First-principles data

Crystal  Symmetry  Case  Method  Result
Pd6SnBi2  Cm, #8  -  BLYP  average DOS within approximately ±0.4 eV of the Fermi level 0.385 states/eV per atom
In4NAs3  Amm2, #38  germanium at the arsenic position (site 1 of 2), sublattice concentration 1/12  PET-OMat-S (machine-learned potential)  ΔE_sub 1.09 eV
La10Sn3Sb3  P-62m, #189  neutral vacant tin site, 32-site supercell  r2SCAN meta-GGA  mean outward NN displacement Δr around the defect 0.017 Å; maximum change in position of a host atom 0.132 Å
YbAgBi  P6_3mc, #186  indium at the bismuth position, sublattice concentration 1/12  optB86b-vdW  average DOS within approximately ±0.4 eV of the Fermi level 0.190 states/eV per atom